Relaxed structures from a DFT study of O on N's site at the threading screw (c-type) dislocation in AlN (P63mc)

They can include metastable forms and reference structures, such as a clean host or a free molecule. Learned potentials proposed many of the starting structures, and made any amorphous part.

The defect in the dipole's cell (Al336N335O, charge +1), relaxed in r2SCAN:
672
Lattice="17.0646 -18.8737 2.4891 20.2065 18.8737 -2.4891 0 0 9.9566" pbc="T T T"
N 17.379 11.665 -1.35
N 26.643 11.688 -1.417
N 15.844 14.324 -1.352
N 20.462 11.687 -1.219
N 23.552 11.695 -1.241
N 18.911 14.4 -1.126
N 22.004 14.404 -1.064
Al 14.23 9.879 -1.038
Al 26.668 9.889 -0.869
Al 15.801 7.213 -0.834
Al 17.353 9.872 -0.78
Al 15.797 12.529 -0.849
N 20.434 17.113 -0.818
Al 18.9 7.182 -0.654
Al 25.111 7.197 -0.737
Al 20.454 9.88 -0.663
Al 23.559 9.89 -0.692
Al 25.117 12.583 -0.679
Al 17.347 4.497 -0.56
Al 22.006 7.187 -0.621
Al 18.901 12.573 -0.643
Al 22.008 12.583 -0.585
Al 17.338 15.262 -0.553
Al 20.452 4.492 -0.465
Al 23.566 4.495 -0.511
Al 20.452 15.275 -0.41
Al 18.904 1.805 -0.23
Al 22.014 1.804 -0.215
N 34.339 1.813 -0.222
N 4.908 4.507 -0.11
Al 23.531 -0.885 0.122
Al 1.79 0.883 0.085
Al 4.89 0.885 0.084
Al 35.94 0.87 0.146
N 31.128 1.901 0.051
N 7.976 4.614 0.091
Al 14.122 -0.923 0.199
Al 7.934 0.929 0.244
N 9.329 2.074 0.167
Al 26.575 -0.918 0.311
N 32.827 4.519 0.252
N 9.597 7.204 0.395
Al 15.773 -3.578 0.497
Al 25.083 -3.595 0.53
Al 32.736 1.312 0.525
Al 6.45 3.596 0.477
N 11.156 9.889 0.534
N 11.067 -4.496 0.602
N 11.157 4.499 0.582
N 29.795 -4.489 0.656
Al 29.72 -1.453 0.695
Al 11.06 1.499 0.669
N 29.681 4.536 0.708
Al 12.668 -3.524 0.827
Al 7.977 6.348 0.802
N 12.709 7.199 0.751
Al 26.606 -6.34 0.888
Al 28.085 -3.748 0.946
Al 9.445 3.77 0.876
N 28.179 7.207 0.896
N 14.259 9.893 0.863
N 31.552 -1.918 1.013
N 12.872 1.956 1.036
Al 31.264 3.616 0.955
N 26.629 9.885 1.031
N 15.807 12.595 1.044
N 7.976 -4.48 1.054
N 14.281 4.548 1.09
N 26.613 4.495 1.148
N 15.817 7.203 1.067
N 17.362 9.891 1.118
Al 11.133 -6.277 1.184
N 9.558 -1.732 1.218
Al 11.117 6.299 1.159
N 18.902 7.176 1.246
N 25.078 7.193 1.158
N 20.451 9.889 1.236
N 23.539 9.897 1.207
N 25.088 12.6 1.223
Al 9.572 -8.98 1.329
Al 29.744 -6.3 1.254
N 4.897 -4.472 1.34
N 28.191 1.753 1.323
N 17.347 4.467 1.339
Al 29.767 6.315 1.307
N 21.994 7.181 1.28
Al 12.672 8.991 1.306
N 18.907 12.599 1.254
N 21.997 12.602 1.314
N 17.357 15.307 1.33
N 20.443 4.468 1.436
N 23.54 4.476 1.392
Al 9.564 -3.612 1.509
N 6.422 -1.771 1.522
Al 28.217 8.998 1.478
Al 14.223 11.679 1.454
N 20.449 15.305 1.487
Al 8.016 -6.293 1.553
Al 31.343 -3.653 1.594
N 34.378 -1.73 1.568
N 15.771 1.743 1.577
N 25.066 1.778 1.586
Al 28.193 3.642 1.621
Al 12.703 3.677 1.554
Al 14.235 6.337 1.567
Al 15.787 8.997 1.607
N 3.339 -1.766 1.659
N 18.883 1.764 1.671
N 21.988 1.768 1.686
Al 26.654 6.312 1.655
Al 25.102 8.99 1.722
Al 17.342 11.677 1.726
Al 26.65 11.66 1.666
Al 15.772 14.378 1.697
Al 17.334 6.289 1.806
Al 18.894 8.98 1.789
Al 22.001 8.985 1.83
Al 23.554 11.685 1.836
Al 6.466 -3.605 1.911
Al 15.772 3.601 1.91
Al 20.444 6.287 1.91
Al 23.55 6.295 1.867
Al 20.45 11.678 1.856
Al 18.891 14.37 1.945
N 17.309 -0.933 1.993
N 20.434 -0.927 1.987
N 23.544 -0.931 2.028
N 1.783 0.927 1.985
N 4.89 0.932 1.99
N 35.926 0.943 2.038
Al 25.099 3.613 1.981
Al 22.002 14.376 2.013
Al 3.356 -3.599 2.066
N 14.099 -0.978 2.119
N 7.938 0.943 2.108
Al 18.883 3.595 2.074
Al 21.992 3.598 2.096
Al 7.88 -0.884 2.217
N 26.599 -0.932 2.179
Al 32.77 -0.926 2.228
Al 10.671 -0.717 2.199
Al 14.138 0.944 2.186
N 18.86 -14.378 2.335
N 18.878 -3.611 2.263
N 21.995 -3.612 2.283
Al 4.888 -0.909 2.329
Al 29.308 0.729 2.297
Al 17.318 0.907 2.336
Al 26.514 0.895 2.296
N 32.736 1.044 2.313
Al 20.437 17.065 2.257
N 15.747 -14.365 2.436
N 20.434 -6.294 2.442
N 15.757 -3.618 2.392
N 25.108 -3.617 2.435
Al 1.792 -0.908 2.365
Al 35.948 -0.905 2.354
Al 20.431 0.907 2.373
Al 23.524 0.91 2.371
N 10.97 1 2.431
N 6.467 3.622 2.382
N 17.315 -11.683 2.521
N 20.424 -11.679 2.486
N 18.875 -8.987 2.523
N 17.322 -6.297 2.496
N 23.55 -6.3 2.538
N 29.649 -0.992 2.479
N 23.521 -11.646 2.602
N 15.768 -8.997 2.64
N 21.982 -8.977 2.554
N 14.201 -11.67 2.709
N 25.101 -8.994 2.732
N 14.21 -6.335 2.696
N 12.639 -3.679 2.732
Al 15.745 -1.768 2.73
Al 18.875 -1.782 2.668
Al 21.985 -1.783 2.689
Al 3.347 1.783 2.671
N 9.549 3.697 2.735
N 8.022 6.326 2.702
N 26.652 -6.319 2.787
N 28.187 -3.68 2.809
Al 25.075 -1.784 2.822
Al 6.429 1.787 2.769
N 31.274 3.716 2.849
Al 17.317 -15.295 2.884
Al 20.418 -15.295 2.855
N 12.643 -8.985 2.897
Al 20.434 -4.477 2.917
Al 34.422 1.804 2.859
Al 18.877 -12.595 3.037
N 11.074 -11.668 3.016
Al 17.332 -4.476 2.971
Al 23.536 -4.483 3.004
Al 9.487 1.851 3.041
Al 4.905 4.487 2.966
Al 14.232 -15.241 3.082
Al 15.78 -12.579 3.149
Al 21.969 -12.586 3.079
Al 20.429 -9.885 3.11
Al 18.885 -7.181 3.074
Al 21.979 -7.176 3.1
N 11.085 -6.296 3.085
Al 28.15 -1.838 3.105
N 11.157 6.275 3.06
Al 17.337 -9.891 3.151
Al 23.515 -9.87 3.221
N 9.533 -8.981 3.227
Al 15.794 -7.198 3.2
N 29.781 -6.282 3.152
Al 14.245 -4.533 3.18
Al 7.974 4.523 3.222
N 29.731 6.322 3.208
N 12.709 8.968 3.206
Al 14.233 -9.878 3.337
Al 25.073 -7.197 3.277
Al 26.607 -4.516 3.289
Al 12.728 -1.954 3.316
Al 32.892 4.561 3.292
Al 12.671 -12.559 3.405
N 9.422 -3.72 3.379
N 28.19 9.003 3.377
N 14.266 11.665 3.351
Al 26.633 -9.88 3.468
Al 12.681 -7.191 3.484
N 7.955 -6.324 3.453
N 31.302 -3.517 3.487
Al 31.35 2.004 3.455
N 12.67 3.521 3.451
N 28.074 3.739 3.486
N 14.25 6.267 3.461
Al 9.564 7.189 3.466
N 15.81 8.969 3.505
Al 11.122 -9.879 3.637
Al 28.186 -7.192 3.572
N 26.607 6.34 3.555
N 25.081 9 3.622
Al 11.122 9.881 3.614
N 17.374 11.666 3.62
N 26.634 11.678 3.567
N 15.844 14.363 3.579
Al 11.101 -4.504 3.668
Al 29.707 -4.502 3.738
Al 11.072 4.493 3.679
N 17.351 6.262 3.705
N 18.91 8.967 3.687
N 22.001 8.979 3.731
N 23.55 11.7 3.737
Al 9.567 -7.197 3.842
N 6.424 -3.573 3.82
N 10.963 -1.372 3.797
N 15.788 3.558 3.801
Al 29.736 4.543 3.79
N 20.448 6.267 3.81
N 23.537 6.277 3.769
Al 12.662 7.183 3.84
N 20.464 11.679 3.756
N 18.925 14.373 3.846
N 29.613 1.379 3.897
N 25.076 3.578 3.89
Al 14.227 9.87 3.943
N 22.01 14.401 3.914
N 3.335 -3.57 3.965
N 18.889 3.568 3.972
N 21.986 3.569 3.995
Al 28.209 7.222 3.968
N 7.898 -0.866 4.065
N 14.129 0.864 4.1
N 26.555 0.874 4.144
Al 14.198 4.481 4.145
Al 15.777 7.181 4.144
Al 26.658 9.887 4.114
Al 15.795 12.547 4.103
Al 7.965 -4.587 4.17
Al 9.284 -2.049 4.202
N 4.872 -0.875 4.228
N 32.766 -0.878 4.153
N 35.944 -0.87 4.243
N 17.314 0.874 4.229
Al 25.086 7.225 4.243
Al 17.343 9.866 4.193
N 20.464 17.1 4.159
Al 31.09 -1.777 4.295
N 1.783 -0.878 4.264
N 20.432 0.877 4.272
N 23.525 0.876 4.271
Al 12.464 1.763 4.255
Al 27.925 2.067 4.297
Al 26.601 4.604 4.261
Al 18.887 7.178 4.322
Al 20.449 9.876 4.314
Al 23.55 9.898 4.286
Al 18.905 12.556 4.332
Al 25.116 12.587 4.3
Al 4.898 -4.499 4.418
Al 17.316 4.487 4.415
Al 21.994 7.19 4.358
Al 22.007 12.582 4.393
Al 17.363 15.22 4.419
Al 20.434 4.492 4.513
Al 23.537 4.502 4.471
N 15.811 -1.824 4.626
N 18.904 -1.81 4.567
N 22.023 -1.809 4.591
Al 34.365 -1.821 4.609
N 3.371 1.81 4.572
Al 15.711 1.799 4.597
Al 20.46 15.265 4.563
Al 3.341 -1.807 4.743
Al 6.427 -1.805 4.658
N 25.171 -1.807 4.724
N 6.509 1.809 4.671
Al 18.866 1.803 4.741
Al 25.066 1.81 4.721
N 34.453 1.836 4.734
N 17.305 -15.258 4.784
N 20.419 -15.261 4.755
N 20.452 -4.496 4.818
Al 21.98 1.805 4.769
N 18.875 -12.577 4.938
N 17.339 -4.504 4.87
N 23.578 -4.498 4.908
N 9.69 1.856 4.897
N 4.933 4.498 4.868
N 14.197 -15.238 4.972
N 15.762 -12.566 5.049
N 21.984 -12.57 4.98
N 20.437 -9.881 5.011
N 18.89 -7.191 4.975
N 22.002 -7.184 5.001
N 28.381 -1.837 4.979
N 17.331 -9.891 5.051
N 23.544 -9.874 5.121
N 15.792 -7.222 5.098
N 14.27 -4.61 5.076
N 12.913 -2.07 5.149
Al 17.355 -0.884 5.065
Al 20.454 -0.886 5.064
Al 23.573 -0.882 5.112
Al 1.818 0.884 5.064
Al 4.93 0.882 5.074
Al 36.003 0.879 5.117
N 8.053 4.513 5.113
Al 17.309 -17.088 5.183
N 14.212 -9.869 5.235
N 25.115 -7.2 5.174
N 26.698 -4.512 5.181
Al 14.31 -0.927 5.226
Al 26.774 -0.918 5.238
Al 8.122 0.923 5.174
N 32.913 4.625 5.185
N 12.652 -12.523 5.294
Al 18.897 -3.577 5.342
Al 32.953 0.941 5.322
N 31.567 2.092 5.277
Al 18.874 -14.392 5.414
N 26.668 -9.891 5.366
N 12.651 -7.197 5.386
Al 22.003 -3.579 5.361
N 9.609 7.189 5.364
Al 15.783 -14.376 5.528
N 11.091 -9.876 5.537
N 28.235 -7.208 5.471
Al 20.441 -6.274 5.521
Al 15.798 -3.593 5.459
Al 25.111 -3.58 5.526
Al 6.475 3.579 5.471
N 11.155 9.872 5.513
Al 17.338 -11.687 5.602
Al 20.428 -11.685 5.564
Al 18.888 -8.981 5.601
Al 21.98 -8.974 5.634
Al 17.346 -6.282 5.571
Al 23.543 -6.278 5.619
N 11.088 -4.494 5.567
N 29.811 -4.521 5.632
Al 11.183 -1.497 5.649
N 11.177 4.495 5.573
Al 23.514 -11.67 5.689
Al 15.801 -8.994 5.721
N 9.538 -7.191 5.743
N 29.736 4.514 5.689
N 12.705 7.181 5.737
Al 14.24 -11.659 5.784
Al 25.083 -8.988 5.81
Al 14.272 -6.341 5.79
Al 29.824 1.53 5.753
Al 9.577 3.525 5.798
Al 8.017 6.291 5.774
N 14.261 9.865 5.841
Al 26.644 -6.296 5.858
Al 12.802 -3.765 5.861
Al 28.218 -3.538 5.864
N 28.186 7.216 5.869
Al 12.681 -8.982 5.975
N 9.37 -1.953 6.015
Al 31.447 3.789 5.984
N 14.268 4.477 6.027
N 15.811 7.176 6.04
N 26.642 9.906 6.014
N 15.851 12.507 6.003
Al 11.123 -11.66 6.103
Al 11.131 -6.292 6.149
N 7.963 -4.544 6.074
N 28.017 1.974 6.109
N 25.077 7.215 6.143
N 17.373 9.856 6.092
Al 29.735 -6.305 6.241
N 31.325 -1.784 6.235
N 12.683 1.731 6.194
N 26.606 4.562 6.164
Al 11.113 6.277 6.15
N 18.906 7.166 6.223
N 20.458 9.88 6.215
N 23.543 9.906 6.187
N 18.926 12.569 6.234
N 25.102 12.612 6.199
Al 9.573 -8.979 6.305
N 4.898 -4.466 6.318
N 17.348 4.468 6.318
Al 29.776 6.32 6.272
N 21.998 7.179 6.259
Al 12.672 8.974 6.285
N 22.007 12.602 6.293
N 17.4 15.232 6.33
N 20.45 4.465 6.414
N 23.545 4.472 6.37
Al 14.236 11.648 6.42
Al 9.542 -3.672 6.537
Al 31.307 -3.677 6.52
N 34.482 -1.825 6.495
N 15.82 1.77 6.501
Al 12.68 3.612 6.483
Al 14.229 6.29 6.521
Al 28.227 9.009 6.456
N 20.466 15.298 6.464
Al 8.01 -6.332 6.555
N 3.36 -1.764 6.644
N 6.471 -1.742 6.554
N 25.119 1.749 6.617
N 18.902 1.765 6.643
Al 28.177 3.694 6.635
Al 15.788 8.973 6.581
Al 26.676 11.694 6.644
N 22.008 1.764 6.67
Al 26.653 6.353 6.655
Al 25.108 9.009 6.705
Al 17.369 11.629 6.705
Al 15.852 14.233 6.699
Al 17.337 6.285 6.784
Al 23.556 6.295 6.846
Al 18.904 8.965 6.767
Al 22.009 8.983 6.809
Al 20.467 11.666 6.837
Al 23.567 11.692 6.815
Al 6.473 -3.599 6.89
Al 15.779 3.604 6.888
Al 20.449 6.283 6.889
Al 18.931 14.333 6.931
Al 3.362 -3.597 7.047
N 17.353 -0.933 6.971
N 20.461 -0.927 6.965
N 23.586 -0.932 7.007
N 1.811 0.925 6.965
N 4.935 0.934 6.969
N 35.98 0.918 7.019
Al 18.891 3.595 7.049
Al 25.111 3.608 6.959
Al 22.02 14.377 6.992
N 17.322 -17.061 7.082
Al 32.957 -1.019 7.081
N 14.305 -0.943 7.091
N 8.145 0.979 7.095
Al 22.001 3.595 7.077
N 18.894 -3.612 7.243
N 26.797 -0.974 7.158
Al 8.106 -0.941 7.163
Al 30.156 -0.758 7.162
Al 11.577 0.714 7.181
N 32.938 0.823 7.21
Al 14.366 0.883 7.199
Al 26.745 0.948 7.234
Al 20.462 17.061 7.237
N 18.877 -14.375 7.314
N 22.009 -3.613 7.26
Al 1.813 -0.91 7.343
Al 4.926 -0.907 7.312
Al 35.986 -0.928 7.319
Al 17.357 0.908 7.31
N 15.768 -14.359 7.425
N 20.442 -6.296 7.421
N 15.78 -3.621 7.365
N 25.128 -3.617 7.421
N 11.271 -1.003 7.414
Al 20.451 0.907 7.351
Al 23.564 0.907 7.354
N 6.489 3.619 7.366
N 17.326 -11.679 7.501
N 20.436 -11.682 7.466
N 18.883 -8.988 7.502
N 21.992 -8.986 7.533
N 17.332 -6.299 7.472
N 23.557 -6.3 7.518
N 29.928 0.963 7.479
N 23.545 -11.677 7.586
N 15.778 -8.986 7.62
Al 3.372 1.782 7.646
N 14.226 -11.636 7.683
N 25.106 -9.004 7.707
N 14.227 -6.322 7.69
N 26.663 -6.341 7.75
N 12.698 -3.695 7.72
Al 18.902 -1.782 7.65
Al 22.01 -1.784 7.665
Al 6.501 1.769 7.705
N 9.606 3.679 7.703
N 8.035 6.336 7.665
Al 20.435 -15.295 7.833
N 28.239 -3.69 7.769
Al 15.817 -1.785 7.751
Al 25.138 -1.769 7.758
Al 34.437 1.748 7.811
N 31.342 3.666 7.841
Al 17.335 -15.292 7.865
N 12.649 -8.975 7.875
Al 17.346 -4.482 7.946
Al 20.445 -4.478 7.896
Al 4.916 4.479 7.947
Al 14.239 -15.262 8.04
Al 18.885 -12.594 8.017
N 11.091 -11.655 8.005
Al 23.547 -4.48 7.986
Al 12.757 -1.85 8.024
Al 15.788 -12.575 8.125
Al 21.981 -12.595 8.06
Al 17.342 -9.888 8.131
Al 20.435 -9.888 8.089
Al 18.891 -7.182 8.053
Al 21.986 -7.181 8.078
N 11.09 -6.271 8.05
N 29.777 -6.328 8.142
Al 31.389 1.804 8.128
N 11.161 6.296 8.052
Al 23.526 -9.889 8.198
N 9.539 -8.962 8.206
Al 15.805 -7.192 8.187
Al 25.078 -7.206 8.247
Al 14.275 -4.518 8.207
Al 26.629 -4.542 8.22
Al 8.002 4.536 8.151
N 29.74 6.284 8.171
N 12.712 8.981 8.184
Al 14.244 -9.859 8.318
Al 28.143 -1.967 8.349
Al 9.518 1.957 8.291
Al 32.913 4.517 8.309
N 14.269 11.67 8.322
Al 12.713 -12.512 8.39
Al 26.633 -9.897 8.444
N 31.437 -3.811 8.384
N 9.575 -3.519 8.434
N 12.823 3.719 8.353
N 14.29 6.323 8.421
Al 9.566 7.194 8.45
N 28.196 8.987 8.355
Al 12.685 -7.18 8.458
N 7.996 -6.265 8.45
N 28.211 3.534 8.534
N 26.647 6.283 8.55
N 15.821 8.988 8.481
Al 11.126 -9.866 8.618
Al 28.182 -7.213 8.558
Al 11.145 4.507 8.639
N 25.095 8.986 8.602
Al 11.123 9.881 8.592
Al 11.174 -4.489 8.665
Al 29.755 -4.549 8.708
N 17.364 6.272 8.686
N 23.551 6.27 8.744
N 18.917 8.969 8.668
N 22.006 8.978 8.71
Al 9.585 -7.178 8.833
N 6.456 -3.557 8.781
N 29.933 -1.396 8.787
O 33.004 -1.271 8.833
N 11.281 1.373 8.775
N 15.82 3.572 8.797
Al 29.807 4.503 8.766
N 20.459 6.267 8.789
Al 12.679 7.199 8.807
N 3.356 -3.568 8.945
N 18.911 3.569 8.949
N 25.104 3.566 8.851
N 14.345 0.866 9.046
N 22.007 3.569 8.975
Al 28.228 7.201 8.955
Al 8.047 -4.479 9.128
N 8.113 -0.862 9.078
Al 14.28 4.588 9.143
Al 31.54 -2.166 9.163
Al 9.782 -1.759 9.234
N 1.801 -0.879 9.242
N 4.926 -0.874 9.205
N 35.956 -0.888 9.223
N 17.371 0.875 9.21
N 20.461 0.877 9.25
N 23.574 0.874 9.247
N 26.742 0.867 9.153
Al 12.96 2.051 9.181
Al 26.676 4.502 9.221
Al 4.93 -4.487 9.394
Al 28.349 1.802 9.356
N 3.337 1.81 9.545
Al 34.471 -1.906 9.636
Al 6.532 -1.797 9.575
N 18.875 -1.809 9.551
N 21.992 -1.812 9.564
N 6.431 1.825 9.601
Al 15.818 1.805 9.638
Al 25.155 1.807 9.639
N 20.432 -15.262 9.732
Al 3.375 -1.804 9.714
N 15.734 -1.809 9.653
N 25.087 -1.821 9.655
N 17.318 -15.266 9.765
N 17.313 -4.497 9.849
N 20.436 -4.496 9.796
N 14.203 -15.28 9.943
N 18.875 -12.577 9.917
N 23.551 -4.506 9.885
N 12.55 -1.855 9.881
N 15.76 -12.574 10.025
N 21.987 -12.576 9.96
N 17.322 -9.886 10.031
N 20.432 -9.883 9.989
N 18.877 -7.189 9.955
N 21.99 -7.189 9.978
Al 20.433 -0.886 10.042
N 23.538 -9.881 10.095
N 15.766 -7.195 10.084
N 25.093 -7.226 10.147
N 26.623 -4.602 10.119
N 14.191 -4.513 10.098
Al 17.317 -0.882 10.054
Al 17.328 -17.096 10.164
N 14.207 -9.872 10.218
N 27.991 -2.044 10.185
N 12.662 -12.555 10.291
N 26.666 -9.89 10.346
Al 18.88 -3.577 10.32
Al 21.985 -3.58 10.339
Al 18.881 -14.394 10.391
N 12.636 -7.191 10.356
Al 15.78 -14.392 10.487
Al 20.428 -11.687 10.542
N 11.091 -9.883 10.516
N 28.226 -7.205 10.461
Al 20.431 -6.275 10.499
Al 17.333 -11.688 10.578
Al 18.882 -8.98 10.58
Al 21.975 -8.977 10.61
Al 17.333 -6.275 10.554
Al 23.531 -6.286 10.593
Al 23.517 -11.674 10.659
Al 15.788 -8.981 10.7
N 9.541 -7.187 10.73
Al 14.241 -11.667 10.768
Al 25.072 -9.001 10.787
Al 14.23 -6.289 10.762
Al 12.677 -8.977 10.953
Al 11.124 -11.674 11.074
N 17.274 -17.071 12.067
